1. α-cristobalite SiO2(101) surface with 4.9 single silanols/nm², etch step (*O)HfF3 + HCl(g) → *OH + HfClF3(g) (HCl breaking the last Hf-O back bond; once the site has reacted with 2 HF; Hf in place of the reacting Si atom; the site also has a dative bond to *OH), 1.63 nm² surface cell: RPBE//r2SCAN+rVV10 (remark: not checked against measurements; the reference surface relaxed to a lower form) reactant adsorption energy (negative if bound) 0.31 eV, reaction energy from separated reactants to separated products 0.05 eV, ΔE_r for the most favorable site identified (isolated reactants → isolated products) -0.01 eV
2. Si(100)-(2×1):H with one H on each dimer atom, etch step H2O2(g) → H2O (near the surface, with no covalent bond to it) + O (on its neighbour Si and a further Si), with the surface's Si-Si parted (the first reaction of H2O2 near the Si-Si back bond of (*Ge)(*Si)(*SiH)SiH; Ge in place of one of the site's Si neighbours), 1.18 nm² surface cell: r2SCAN+rVV10 (remark: not checked against measurements) adsorption energy before reaction (negative if bound) -0.29 eV, energy change from the separated reactants to the product -4.94 eV
3. dimerized Si0.5Ge0.5(100)-(2×1) with all dimer atoms singly capped by chlorine, etch step (*Ge)(*Si)(*SiCl)GeCl + HCl(g) → (*Ge)(*Si)GeCl2 + *SiHCl (HCl breaking the Ge-Si dimer bond), at the Ge that starts bonded to Cl at 2.16, Si at 2.41, Si at 2.47 and Ge at 2.44 Å, whose 2.47 Å bond breaks, 1.22 nm² cell: rev-vdW-DF2//r2SCAN+rVV10 (remark: not checked against measurements; one random arrangement of the alloy) reactant adsorption energy (negative if bound) -0.16 eV, E_rxn (product minus isolated reactants) 0.12 eV
4. β-Si3N4(0001) with 6.0 NH2 and 6.0 NH per nm², etch step (*N)2(*NH)Si(OH) + HF(g) → (*N)2SiF(OH)···*NH2 (HF adding across the Si-N back bond (to *NH)), 1.50 nm² cell: rev-vdW-DF2//r2SCAN+rVV10 (remark: not checked against measurements) reactant adsorption energy (negative if bound) -0.69 eV, E_rxn (product minus isolated reactants) 0.39 eV